With r²SCAN+rVV10, we obtain for rearranged F-containing amorphous HfO2 after adsorption of 3.3 HF/nm² (in-plane supercell area: 1.20 nm2) (remark: a rebuilt layer, which a real surface needn't reach; from a provisional projection; one patch of a glass that a learned potential made) a mean ICOHP of the intact back bonds to F, O before the modification (surface Hf bonded to 3 F of the added atoms) of -5.22 eV and a mean ICOHP of the intact back bonds to F, O after the modification (surface Hf bonded to 3 F of the added atoms) of -4.80 eV.